Computed values

GGA-PBE predicts that TaTi (space group Cmmm) ([100] axis strained by +3%, remaining dimensions unchanged) has a N(E) within ~0.2 eV of E$_F$ of 1.801 states/eV per atom and a mean carrier speed at the Fermi energy of 3.491 10⁵ m/s.
GGA-PBE gives ScLuTe$_2$ (space group R$\bar{3}$m) a N(E) within ~0.2 eV of E$_F$ of 0.663 states/eV per atom and a mean carrier speed at the Fermi energy of 5.517 10⁵ m/s.
DFT-LDA predicts that Co$_2$PdSi$_6$ (space group P$\bar{3}$m1) (-3% (10$\bar{1}$0) biaxial strain) has a N(E) within ~0.2 eV of E$_F$ of 0.266 states/eV per atom, a strain energy per atom of 14.15 meV per atom and an average of the two in-plane principal stresses (tension taken as positive) of -5.413 GPa.
PBE+U+SOC gives Ti$_2$LaCaO$_6$ (space group Fm$\bar{3}$m) (under 6 GPa pressure) a N(E) within ~0.2 eV of E$_F$ of 0.286 states/eV per atom.
r²SCAN predicts that Mn$_3$Se$_2$ (space group P4mm) ([100]–[001] shear strain: +6.75%) has a N(E) within ~0.2 eV of E$_F$ of 0.419 states/eV per atom, a spin polarization near the Fermi level of -93.93 % and a largest single-site spin moment (m$_{max}$) of 4.217 μ_B.
GGA-PBEsol gives FeRhPdSn (space group F-43m) (at 15 GPa) a N(E) within ~0.2 eV of E$_F$ of 0.975 states/eV per atom, a mean carrier speed at the Fermi energy of 2.660 10⁵ m/s, a spin polarization near the Fermi level of -51.15 % and a largest single-site spin moment (m$_{max}$) of 2.836 μ_B.
GGA-PBEsol gives a 2D sheet of SnVSe$_3$S a N(E) within ~0.2 eV of E$_F$ of 0.420 states/eV per atom, a spin polarization near the Fermi level of 24.49 % and a largest single-site spin moment (m$_{max}$) of 0.508 μ_B.
r²SCAN predicts that MoN (space group P63mc) (started as wurtzite) has a N(E) within ~0.2 eV of E$_F$ of 0.601 states/eV per atom and a mean carrier speed at the Fermi energy of 3.538 10⁵ m/s.
GGA-PBEsol gives NiFeB$_2$ (space group Amm2) (+1% (001) biaxial strain) a N(E) within ~0.2 eV of E$_F$ of 0.461 states/eV per atom, a mean carrier speed at the Fermi energy of 2.969 10⁵ m/s, a spin polarization near the Fermi level of 5.91 %, a largest single-site spin moment (m$_{max}$) of 0.970 μ_B, a strain energy per atom of 2.416 meV per atom and an average of the two in-plane principal stresses (tension taken as positive) of 4.952 GPa.
WC gives Fe2Pt3Ni3 (space group Pmmm) a N(E) within ~0.2 eV of E$_F$ of 0.798 states/eV per atom, a spin polarization near the Fermi level of -51.48 % and a largest single-site spin moment (m$_{max}$) of 3.138 μ_B.
DFT-LDA gives Sn$_8$AuPd (space group C222) (+1.5% [010] uniaxial strain) a N(E) within ~0.2 eV of E$_F$ of 0.389 states/eV per atom, a strain energy per atom of 1.067 meV per atom and a uniaxial tensile stress (negative in compression) of 0.780 GPa.
GGA-PBE gives MnZr$_6$Te$_2$ (space group P$\bar{6}$2m) (+3% (10$\bar{1}$0) biaxial strain) a N(E) within ~0.2 eV of E$_F$ of 0.819 states/eV per atom, a spin polarization near the Fermi level of -10.27 %, a largest single-site spin moment (m$_{max}$) of 1.762 μ_B, a strain energy per atom of 18.31 meV per atom and an average of the two in-plane principal stresses (tension taken as positive) of 4.382 GPa.
PBE+SOC gives CuZr (space group P4/nmm) a N(E) within ~0.2 eV of E$_F$ of 0.591 states/eV per atom and a mean carrier speed at the Fermi energy of 4.721 10⁵ m/s.
r²SCAN gives Nb$_2$TaZrN$_4$ (space group Pmm2) (-1% (001) biaxial strain) a N(E) within ~0.2 eV of E$_F$ of 0.336 states/eV per atom, a strain energy per atom of 4.750 meV per atom and an average of the two in-plane principal stresses (tension taken as positive) of -6.817 GPa.
GGA-PBE predicts that Ti3Sn (space group Cmcm) (-1% biaxial strain in the (010) plane) has a N(E) within ~0.2 eV of E$_F$ of 0.957 states/eV per atom, a strain energy per atom of 2.269 meV per atom and an average of the two in-plane principal stresses (tension taken as positive) of -1.972 GPa.
GGA-PBE predicts that TaHf$_2$Y (space group Pmm2) has a N(E) within ~0.2 eV of E$_F$ of 0.974 states/eV per atom and a mean carrier speed at the Fermi energy of 2.736 10⁵ m/s.
GGA-PBE gives Fe$_2$Mn (space group P$\bar{3}$m1) a N(E) within ~0.2 eV of E$_F$ of 1.568 states/eV per atom and a mean carrier speed at the Fermi energy of 3.054 10⁵ m/s.
RPBE predicts that hexagonal close-packed Ta has a N(E) within ~0.2 eV of E$_F$ of 1.363 states/eV per atom.
GGA-PBEsol predicts that Al$_2$Ru (space group P4/mmm) has a N(E) within ~0.2 eV of E$_F$ of 0.357 states/eV per atom, a mean carrier speed at the Fermi energy of 8.389 10⁵ m/s, a Voigt–Reuss–Hill shear modulus of 76.65 GPa, a Young's modulus (Voigt–Reuss–Hill average) of 194.8 GPa, an elastic tensor component C$_{11}$ of 258.9 GPa and an elastic tensor component C$_{12}$ of 42.32 GPa.
GGA-PBE predicts that Sb$_2$S$_2$Te (space group I4/mmm) (remark: doubtful) has a N(E) within ~0.2 eV of E$_F$ of 0.126 states/eV per atom.
GGA-PBE gives VNbTiHfN$_4$ (space group P2/m) a N(E) within ~0.2 eV of E$_F$ of 0.470 states/eV per atom, a spin polarization near the Fermi level of 10.21 % and a largest single-site spin moment (m$_{max}$) of 1.358 μ_B.
r²SCAN predicts that tetragonal WSi$_2$ (space group I4/mmm) (-1.5% (001) biaxial strain, out-of-plane dimension fixed) has a N(E) within ~0.2 eV of E$_F$ of 0.070 states/eV per atom.
GGA-PBE gives a 2D sheet of HgSiCSe a N(E) within ~0.2 eV of E$_F$ of 0.419 states/eV per atom.
PBE+D3(BJ) gives monoclinic BiBaO$_3$ (space group C2/m) (+3% (100) biaxial strain) a N(E) within ~0.2 eV of E$_F$ of 0.038 states/eV per atom, a strain energy per atom of 19.37 meV per atom and an average of the two in-plane principal stresses (tension taken as positive) of 6.076 GPa.
vdW-DF-cx gives ReSSe (space group P$\bar{6}$m2) a N(E) within ~0.2 eV of E$_F$ of 0.848 states/eV per atom.
GGA-PBE gives Nb$_2$CN (space group Pmm2) a N(E) within ~0.2 eV of E$_F$ of 0.551 states/eV per atom and a mean carrier speed at the Fermi energy of 3.612 10⁵ m/s.
GGA-PBEsol predicts that TiAl (space group Cmmm) (remark: doubtful: it relaxed to a cell whose proportions differ from the given one's by over 8%) has a N(E) within ~0.2 eV of E$_F$ of 0.917 states/eV per atom and a mean carrier speed at the Fermi energy of 3.657 10⁵ m/s.
MS2 predicts that SiSn (space group P-3m1) has a N(E) within ~0.2 eV of E$_F$ of 0.242 states/eV per atom.
rSCAN gives MoAlN$_2$ (space group P$\bar{3}$m1) (in the unit cell of CrMoN$_2$) a N(E) within ~0.2 eV of E$_F$ of 0.260 states/eV per atom and a mean carrier speed at the Fermi energy of 6.593 10⁵ m/s.
GGA-PBEsol predicts that ReZrSi (space group P$\bar{6}$2m) (under 3 GPa pressure) has a N(E) within ~0.2 eV of E$_F$ of 0.271 states/eV per atom.
optB88-vdW gives MoTiS$_2$Se$_2$ (space group P3m1) (remark: doubtful) a N(E) within ~0.2 eV of E$_F$ of 0.201 states/eV per atom.
LDA+SOC predicts that MoTaSe$_4$ (space group P$\bar{6}$m2) (-2.25% (0001) biaxial strain, out-of-plane dimension fixed) has a N(E) within ~0.2 eV of E$_F$ of 0.423 states/eV per atom.